Computed values

| Compound | Symmetry | System | Functional | Lattice parameter a [Å] | Lattice parameter c [Å] | ρ_calc [g/cm³] | Average nearest-neighbor distance ⟨d_NN⟩ [Å] | Shortest I–X distance (X in the first shell) [Å] | Longest I bond length in the first coordination shell [Å] |
|---|---|---|---|---|---|---|---|---|---|
| Cd2AsI | I-42d | at 2 GPa | HSE06 | 6.366 | 12.83 | 5.450 | 2.662 | 3.037 | 3.037 |